Computed values

Formula, System, Functional, Remark, Zn 1s XPS binding energy shift (initial-state approximation) referenced to the mean of all Zn sites in the defect-free film [eV], Change in the atom's initial-state Zn 1s binding energy on introducing the defect [eV]
amorphous In-Ga-Zn oxide (In:Ga:Zn = 10:1:1), "Zn atom (bonded to 5 O; 2.73 Å from the defect) at interstitial H (charge -1; as H on metal; nearest metals In at 1.9 Å, In at 1.9 Å, In at 2.4 Å, Zn at 2.7 Å and In at 3.0 Å)", r²SCAN, "not checked against measurements; a learned potential made the glass; usually not the lowest form at this charge; without the cell's charged background, about 0.2 eV higher per unit of positive charge; with the core hole its sign may differ", 0.04, 0.12